Simulation summary

r²SCAN gives NdFe2P2 in I4/mmm (remark: 4f moments left out) a maximum local magnetic moment of 2.27 μ_B, a magnetisation μ0M of 0.00 T, an abs(P(EF)) of 0.00 % and a magnetic energy difference ΔE = E_other − EFM (lowest-energy other order) of -48 meV per magnetic atom.
r²SCAN+U gives MgV2O5 in Cmcm a maximum local magnetic moment of 0.70 μ_B, a magnetisation μ0M of 0.00 T and a magnetic energy difference ΔE = E_other − EFM (lowest-energy other order) of -3.2 meV per magnetic atom.
r²SCAN predicts that orthorhombic TiCrMn in No. 38 has a maximum local magnetic moment of 2.54 μ_B, a magnetisation μ0M of 0.00 T and an abs(P(EF)) of 0.00 %.
r²SCAN+U gives BaMnV2O8 in C2/m (remark: the magnetic order is undecided) a maximum local magnetic moment of 2.55 μ_B, a magnetisation μ0M of 0.20 T and a magnetic energy difference ΔE = E_other − EFM (lowest-energy other order) of 0.0 meV per magnetic atom.